DFT results

[r2SCAN+rVV10] monoclinic CoVMn2Mo2 (C2/m, #12): V/N = 12 A^3/atom
[DFT (PBEsol)] monoclinic ordered K0.5Na0.5NbS3 (Cm, #8): V/N = 22 A^3/atom
[MACE-MPA-0 (machine-learned potential)] tetragonal ordered Mg0.4Cd0.6Te (I-4m2, #119): V/N = 36 A^3/atom
[HSE06 hybrid DFT] orthorhombic Ni4Zr3Ge2Si2 (Immm, #71): V/N = 14 A^3/atom